Simulation summary

| Compound | Space group | Case | Theory | Remark | Mean electron effective mass [m_e] | expt. |
|---|---|---|---|---|---|---|
| AlBiO₃ | R3m, No. 160 | - | AM05 | - | 0.31 | - |
| 8H-SiC | P6₃mc, No. 186 | - | GGA-PBE | - | 0.38 | SiC (6H, P63mc): electron mass = 0.69 m_e |
| WTiO₅ | I4mm, No. 107 | - | PW91 | doubtful | 0.38 | - |
| Al₂PAs | P3m1, No. 156 | -4.5% biaxial strain in the (11-20) plane, other dimensions held | PBE+D3 | - | 0.33 | - |
| Zr₂LaKO₆ | I4̄2m, No. 121 | -2.4% biaxial strain in the (001) plane | LAK | - | 1.13 | - |
| TaNbV2O10 | Pm | - | r²SCAN | - | 0.83 | - |
| InYF₆ | P4/mmm, No. 123 | - | r²SCAN | - | 0.59 | - |
| SiO2 | P6222 | +1.5% biaxial strain in the (10-10) plane, other dimensions held | GGA-PBEsol | - | 0.52 | SiO2 (amorphous): electron mass = 0.5 m_e (film, tunnelling effective mass, thermally grown thin oxide, Fowler-Nordheim tunnelling) |
| Cd₃SeTe₂ | Imm2, No. 44 | +2.25% biaxial strain in the (001) plane | GGA-PBE | - | 0.04 | - |
| W2TeO9 | Imma | Imma order with 67% unlike pairs | r²SCAN | doubtful | 0.59 | - |
| Zr₃Si₃N₈ | R3, No. 146 | -3% biaxial strain in the (0001) plane | GGA-PBEsol | - | 1.27 | - |
| Ti₂ZrBa₃O₉ | Amm2, No. 38 | -3% uniaxial strain along [100] | GGA-PBE | - | 0.87 | - |
| zinc-blende BN | - | - | TPSS | - | 0.37 | - |
| AlGa₃As₃Sb | Cm, No. 8 | +0.8% uniaxial strain along [001] | GGA-PBEsol | doubtful: the gap is so narrow that the bands may be inverted | 0.04 | - |
| AlGa₂BN₄ | Cm, No. 8 | - | r²SCAN+rVV10 | - | 0.30 | - |
| WZrBi₂O₈ | C2, No. 5 | -2.4% biaxial strain in the (010) plane | GGA-PBE | - | 0.86 | - |
| ScIn2AlO6 | P-6m2 | - | r²SCAN+rVV10 | - | 0.30 | - |
| V₂MgO₆ | C2/m, No. 12 | +1.6% uniaxial strain along [100] | GGA-PBEsol | doubtful | 2.76 | - |
| Mg3CdZn4O8 | Pm | +3% shear strain between [001] and [010] | GGA-PBEsol | doubtful: the differences between the cells may be largely numerical noise or rounding | 0.21 | - |
| vacancy-ordered double perovskite Cs2PbCl6 | Fm-3m | +0.75% uniaxial strain along [111] | RPBE | - | 0.68 | - |
| Pb2TiSnO6 | P4mm | - | GGA-PBEsol | - | 0.77 | - |
| SnSiGeO₆ | P2, No. 3 | - | GGA-PBE | - | 0.49 | - |
| SiGe5N8 | I-4 | +1.5% biaxial strain in the (001) plane, other dimensions held | GGA-PBEsol | - | 0.23 | - |
| beta-Si₃N₄ | - | +1.2% uniaxial strain along [1-100] | GGA-PBEsol | - | 0.49 | Si3N4 (amorphous): electron mass = 0.5 m_e (film, approximate value) |